Relaxed structures from a DFT study of Cd on Si's site in GeSi3 (P-4m2)

They can include metastable forms and reference structures, such as a clean host or a free molecule. Learned potentials proposed many of the starting structures, and made any amorphous part.

A periodic cell (CdGe12Si35, charge -1, net moment 1 μB), relaxed in DD-RSH-CAM:
48
Lattice="-3.8855 -7.7711 -5.4926 3.8855 -7.7711 5.4926 -7.7711 3.8855 5.4926" pbc="T T T"
Si -5.984 -5.836 -2.657
Si -1.968 -11.629 -1.461
Si -5.873 -7.772 -1.372
Si -1.886 -7.758 -1.371
Si -5.883 -3.891 -1.374
Si -1.896 -3.87 -1.363
Ge -3.878 -7.761 -0.022
Ge -7.793 -3.851 0.045
Ge -3.883 -3.874 -0.021
Ge 0.023 -3.849 0.039
Si -0.018 -9.773 1.397
Si -3.886 -9.71 1.377
Si -7.763 -5.822 1.411
Si -3.864 -5.816 1.379
Si 0.002 -5.828 1.409
Si -3.85 -1.948 1.403
Si 0.025 -1.88 1.403
Cd 0.002 -13.602 1.491
Si -7.726 -1.922 1.458
Si 1.915 -9.763 2.719
Si -5.822 -9.716 2.723
Si -1.961 -9.739 2.744
Si -9.704 -5.778 2.742
Si -5.795 -5.804 2.715
Si -1.939 -5.833 2.749
Si 1.923 -5.838 2.749
Si -5.776 -1.935 2.749
Si -1.918 -1.921 2.747
Si -9.568 -1.921 2.853
Si -5.798 -11.678 4.037
Si -5.801 -7.75 4.031
Si 1.908 -7.816 4.029
Si -1.941 -7.788 4.08
Si -5.817 -3.884 4.083
Si -1.928 -3.879 4.075
Si -5.822 0.006 4.091
Ge -7.773 -7.706 5.335
Ge -3.888 -7.787 5.492
Ge 0.007 -7.784 5.488
Ge -7.743 -3.913 5.529
Ge -3.877 -3.89 5.49
Ge 0.009 -3.898 5.492
Ge -3.901 -0.021 5.535
Si -3.916 -5.84 6.883
Si -0.044 -5.848 6.897
Si -3.905 -1.965 6.915
Si -1.972 -5.85 8.2
Ge -3.893 -3.955 10.819

A periodic cell (CdGe12Si35, charge -2), relaxed in DD-RSH-CAM:
48
Lattice="-3.8855 -7.7711 -5.4926 3.8855 -7.7711 5.4926 -7.7711 3.8855 5.4926" pbc="T T T"
Si -5.974 -5.839 -2.66
Si -1.936 -11.616 -1.448
Si -5.871 -7.777 -1.385
Si -1.883 -7.756 -1.383
Si -5.883 -3.892 -1.386
Si -1.884 -3.873 -1.376
Ge -3.866 -11.666 -0.003
Ge -3.877 -7.768 -0.023
Ge 0.024 -7.772 0.044
Ge -3.876 -3.874 -0.032
Ge 0.027 -3.876 0.05
Ge -7.799 -3.848 0.037
Si -3.897 -9.711 1.391
Si -0.016 -9.73 1.356
Si -7.763 -5.82 1.404
Si -3.864 -5.812 1.372
Si 0.013 -5.828 1.417
Si -3.847 -1.949 1.396
Si 0.033 -1.92 1.361
Cd -0.005 -13.596 1.459
Si -7.742 -1.922 1.458
Si 1.899 -9.757 2.709
Si -1.95 -9.733 2.733
Si -9.716 -5.789 2.732
Si -5.792 -5.808 2.716
Si -1.939 -5.834 2.748
Si -5.778 -1.934 2.742
Si -1.902 -1.931 2.731
Si -5.832 -9.715 2.751
Si 1.927 -5.841 2.777
Si -9.594 -1.919 2.849
Si 1.942 -7.835 4.035
Si -5.831 -7.736 4.047
Si -5.832 -11.69 4.056
Si -1.944 -7.79 4.081
Si -5.821 -3.879 4.081
Si -1.927 -3.879 4.075
Si -5.822 0.003 4.087
Ge -7.775 -7.7 5.399
Ge -3.898 -7.784 5.49
Ge 0.022 -7.785 5.476
Ge -3.878 -3.889 5.492
Ge -3.897 -0.028 5.533
Si -0.035 -5.853 6.891
Si -3.918 -5.841 6.886
Si -3.91 -1.965 6.925
Si -1.964 -5.842 8.2
Ge -3.903 -3.951 10.891

A periodic cell (CdGe12Si35, charge +2), relaxed in DD-RSH-CAM with forces of up to 0.11 eV/Å left:
48
Lattice="-3.8855 -7.7711 -5.4926 3.8855 -7.7711 5.4926 -7.7711 3.8855 5.4926" pbc="T T T"
Si -6.097 -5.833 -2.714
Si -1.981 -11.657 -1.416
Si -5.833 -7.783 -1.428
Si -1.918 -7.788 -1.393
Si -5.823 -3.883 -1.424
Si -1.934 -3.889 -1.398
Ge -3.885 -7.749 -0.031
Ge -7.746 -3.898 0.011
Ge -3.882 -3.91 -0.022
Si -3.905 -9.695 1.378
Si -7.734 -5.849 1.4
Si -3.875 -5.837 1.398
Si 0.001 -5.84 1.437
Si -3.829 -1.957 1.375
Si -7.618 -1.937 1.413
Cd 0.008 -13.58 1.535
Si -0.036 -9.699 1.493
Si 0.03 -1.966 1.456
Si -5.837 -9.703 2.724
Si -9.667 -5.807 2.732
Si -5.806 -5.82 2.74
Si -1.945 -5.827 2.745
Si -5.721 -1.959 2.745
Si -1.932 -1.953 2.736
Si -2.003 -9.695 2.756
Si 1.924 -9.73 2.763
Si -9.461 -1.958 2.778
Si -5.785 -11.63 4.08
Si -5.781 -7.782 4.086
Si -1.962 -7.759 4.089
Si 1.889 -7.757 4.088
Si -5.8 -3.898 4.088
Si -1.951 -3.887 4.076
Si -5.806 -0.005 4.072
Ge -7.775 -7.542 5.351
Ge -7.774 3.694 5.354
Ge -3.871 -7.765 5.523
Ge -0.037 -7.778 5.499
Ge -7.748 -3.888 5.471
Ge -3.878 -3.89 5.498
Ge -0.03 -3.866 5.487
Ge -7.746 -0.027 5.461
Ge -3.881 -0.011 5.491
Si -3.941 -5.817 6.907
Si -0.145 -5.812 6.876
Si -3.889 -1.954 6.893
Si -2.037 -5.835 8.249
Si -5.816 -1.94 8.228

A periodic cell (CdGe12Si35, charge +1, net moment 3 μB), relaxed in DD-RSH-CAM:
48
Lattice="-3.8855 -7.7711 -5.4926 3.8855 -7.7711 5.4926 -7.7711 3.8855 5.4926" pbc="T T T"
Si -6.044 -5.835 -2.605
Si -1.97 -11.64 -1.448
Si -5.838 -7.805 -1.377
Si -1.926 -7.806 -1.372
Si -5.842 -3.859 -1.381
Si -1.932 -3.843 -1.368
Ge -3.886 -11.644 -0.007
Ge -3.883 -7.762 0.009
Ge -7.787 -3.883 0.026
Ge -3.884 -3.882 0.003
Cd -0.003 -13.595 1.425
Si -3.894 -9.711 1.397
Si -0.017 -9.716 1.424
Si -7.75 -5.835 1.403
Si -3.861 -5.818 1.396
Si -0.004 -5.832 1.418
Si -7.724 -1.929 1.406
Si -3.865 -1.945 1.404
Si 0.011 -1.942 1.414
Si -5.836 -9.712 2.732
Si -1.964 -9.711 2.746
Si -9.702 -5.805 2.718
Si -5.799 -5.81 2.722
Si 1.938 -5.834 2.742
Si -1.932 -1.944 2.742
Si -1.938 -5.828 2.755
Si -5.787 -1.942 2.754
Si -9.508 -1.935 2.901
Si -5.795 -11.667 4.045
Si -5.79 -7.757 4.045
Si 1.907 -7.794 4.044
Si -1.945 -7.773 4.084
Si -5.819 -3.889 4.078
Si -1.94 -3.882 4.08
Si -5.817 0.004 4.077
Ge -7.768 -7.6 5.34
Ge -3.883 -7.767 5.494
Ge -0.001 -7.795 5.483
Ge -7.746 -3.887 5.503
Ge -3.882 -3.889 5.487
Ge -7.745 -0.004 5.502
Ge -3.898 -0.018 5.518
Si -3.898 -5.828 6.884
Si -0.038 -5.837 6.853
Si -3.899 -1.964 6.903
Si -5.836 -5.854 8.208
Si -1.958 -5.845 8.213
Ge -3.889 -4.046 10.835

A periodic cell (CdGe12Si35, charge +1, net moment 1 μB), relaxed in DD-RSH-CAM:
48
Lattice="-3.8855 -7.7711 -5.4926 3.8855 -7.7711 5.4926 -7.7711 3.8855 5.4926" pbc="T T T"
Si -6.038 -5.824 -2.612
Si -2 -11.639 -1.489
Si -5.83 -7.787 -1.364
Si -1.887 -7.786 -1.356
Si -5.844 -3.863 -1.354
Si -1.903 -3.86 -1.353
Ge -3.88 -11.648 -0.009
Ge -7.78 -7.775 0.023
Ge -3.86 -7.759 -0.005
Ge -7.792 -3.87 0.04
Ge -3.867 -3.878 0.005
Si -0.019 -9.801 1.432
Si -3.878 -9.709 1.384
Si -7.752 -5.83 1.411
Si -3.863 -5.825 1.398
Si -0.012 -5.835 1.41
Si -3.863 -1.945 1.421
Si 0.011 -1.851 1.431
Cd 0.035 -13.602 1.498
Si -7.73 -1.929 1.457
Si -5.824 -9.711 2.704
Si -9.698 -5.774 2.726
Si -5.801 -5.814 2.724
Si -1.962 -9.727 2.751
Si -1.94 -5.835 2.758
Si -5.787 -1.941 2.759
Si -1.931 -1.928 2.753
Si -9.557 -1.938 2.886
Si -5.789 -11.653 4.041
Si -5.79 -7.775 4.048
Si 1.869 -7.802 4.005
Si -1.944 -7.784 4.094
Si -5.814 -3.897 4.086
Si -1.929 -3.884 4.08
Si -5.816 0.014 4.088
Ge -7.806 -7.667 5.28
Ge -3.886 -7.788 5.505
Ge -0.002 -7.795 5.494
Ge -7.74 -3.928 5.509
Ge -3.875 -3.887 5.48
Ge -7.747 0.042 5.508
Si -3.903 -5.83 6.874
Si -0.035 -5.833 6.87
Si -3.894 -1.96 6.893
Si -5.835 -5.884 8.203
Si -1.969 -5.842 8.209
Si -5.843 -1.949 8.203
Ge -3.922 -3.99 10.76
